{"compound": "Cs2PdH2", "space_group": "Pnnm", "method": "mTASK", "hole mass (harmonic mean over directions) [m_e]": 2.626}
{"compound": "BaMg2N2O8", "space_group": "P-3", "method": "DFT (LDA)", "remark": "doubtful", "hole mass (harmonic mean over directions) [m_e]": 3.760}
{"compound": "HfSe2 (hafnium(IV) selenide)", "space_group": "C2/m", "method": "HSE06+D3(BJ)", "hole mass (harmonic mean over directions) [m_e]": 0.412}
{"compound": "Ag2HgSiOTeSe2", "space_group": "Cm", "method": "DFT-r2SCAN", "remark": "doubtful", "hole mass (harmonic mean over directions) [m_e]": 0.617}
{"compound": "BeZn2Hg2Te5", "space_group": "Pm", "method": "DFT-PBEsol", "hole mass (harmonic mean over directions) [m_e]": 0.106, "median energy of the optical transitions [eV]": 3.623, "energy of mixing from BeZn4Te5 and BeHg4Te5 in the R3m structure [meV/atom]": 7.484}
{"compound": "SrScCuSSe2", "space_group": "Cmcm", "method": "DFT-PBEsol", "hole mass (harmonic mean over directions) [m_e]": 0.397, "shear modulus (Hill average) [GPa]": 39.08, "Young's modulus (Hill average) [GPa]": 97.41, "Poisson's ratio (Hill average)": 0.246, "longitudinal speed of sound in a polycrystal [km/s]": 4.756}
{"compound": "AlGa3Se2S2Te2", "space_group": "P1", "method": "DFT-PBEsol", "hole mass (harmonic mean over directions) [m_e]": 0.460, "median energy of the optical transitions [eV]": 4.805, "energy of mixing from Ga2SeSTe and Al2SeSTe in the Cc structure [meV/atom]": -3.041}
{"compound": "CsRb3OBr2", "space_group": "Immm", "method": "DFT-r2SCAN", "remark": "doubtful", "hole mass (harmonic mean over directions) [m_e]": 0.942}
{"compound": "CaZnAsCl", "space_group": "R-3m", "method": "rVV10", "hole mass (harmonic mean over directions) [m_e]": 0.284, "shear modulus (Hill average) [GPa]": 20.87, "Young's modulus (Hill average) [GPa]": 52.43, "elastic constant C11 [GPa]": 88.88, "elastic constant C12 [GPa]": 29.15}
{"compound": "MgZnIn2Si2N6", "space_group": "P1", "method": "DFT (LDA)", "remark": "doubtful", "hole mass (harmonic mean over directions) [m_e]": 0.884}
{"compound": "ScHOSe", "space_group": "P21/m", "method": "DFT-PBEsol", "hole mass (harmonic mean over directions) [m_e]": 0.614}
{"compound": "LiTaRuSi", "space_group": "F-43m", "method": "vdW-DF-cx", "hole mass (harmonic mean over directions) [m_e]": 0.618}
{"compound": "Nb2CoIrPb2", "space_group": "P-4m2", "method": "EV93", "remark": "doubtful", "hole mass (harmonic mean over directions) [m_e]": 0.417}
{"compound": "SnGeSTe", "space_group": "Pm", "method": "rev-vdW-DF2", "hole mass (harmonic mean over directions) [m_e]": 0.228}
{"compound": "MgSnZn2O4", "space_group": "Cm", "method": "HSE12", "remark": "doubtful", "hole mass (harmonic mean over directions) [m_e]": 2.030}
{"compound": "Cu2HgGeS2Se2", "space_group": "Fmm2", "method": "DFT-r2SCAN", "remark": "doubtful: the gap is so narrow that the bands may be inverted", "hole mass (harmonic mean over directions) [m_e]": 0.607}
{"compound": "PbZnTe2", "space_group": "R3m", "method": "SCAN", "hole mass (harmonic mean over directions) [m_e]": 0.423}
{"compound": "Cs4Pd2TeSe3", "space_group": "Pm", "method": "DFT-PBEsol", "hole mass (harmonic mean over directions) [m_e]": 0.824, "shear modulus (Hill average) [GPa]": 10.54, "Young's modulus (Hill average) [GPa]": 27.84, "highest zone-centre vibration of the computed cell [cm⁻¹]": 225.2, "Poisson's ratio (Hill average)": 0.321, "longitudinal speed of sound in a polycrystal [km/s]": 2.663}
{"compound": "Cs2K2ZnSb2", "space_group": "R-3m", "method": "DFT-HSE06", "hole mass (harmonic mean over directions) [m_e]": 1.354}
{"compound": "AgZnInSe3", "space_group": "Cm", "method": "DFT-r2SCAN", "remark": "doubtful", "hole mass (harmonic mean over directions) [m_e]": 0.836}
{"compound": "MgV2Cl6", "space_group": "C2/m", "system": "sheet, 1 layer", "method": "HSE06+D3(BJ)", "remark": "not the ground state; doubtful", "hole mass (harmonic mean over directions) [m_e]": 4.295}
{"compound": "MgZnHfO4", "space_group": "Cm", "method": "DFT-r2SCAN", "hole mass (harmonic mean over directions) [m_e]": 1.160, "energy of mixing from Zn2HfO4 and Mg2HfO4 in the C2/m structure [meV/atom]": 4.410}
{"compound": "CsKMg2As2", "space_group": "P4mm", "method": "DFT-PBEsol", "hole mass (harmonic mean over directions) [m_e]": 0.589, "shear modulus (Hill average) [GPa]": 14.97, "Young's modulus (Hill average) [GPa]": 36.52, "elastic constant C11 [GPa]": 62.39, "elastic constant C12 [GPa]": 7.22, "elastic constant C13 [GPa]": 12.45}
{"compound": "Sr2SbAsO6", "space_group": "C2/m", "method": "DFT-PBEsol", "remark": "doubtful", "hole mass (harmonic mean over directions) [m_e]": 0.839}